Computed values

Calculations on Zr at the Hf position (site 1 of 2) in Hf2TiNbSi8 (#6) (1 in 4) with DFT-r2SCAN yield a density of states within about 0.4 eV of the Fermi level of 0.337 states/eV per atom.
Calculations on a (100)-oriented SrScPd2Al surface (#119) (8.5 Å film) with DFT-HSE06 (remark: doubtful) yield a density of states within about 0.2 eV of the Fermi level of 0.601 states/eV per atom.
With DFT-PBEsol, we obtain for Tl substituting for In in In2GaAl4P7 (Imm2) (1 in 4) a substitution energy of 0.89 eV.
Calculations on Nb2IrPd (P4/mmm) with DFT-HSE06 (remark: doubtful: it includes the strain energy of another functional's geometry) yield an energy of formation of -0.54 eV per atom.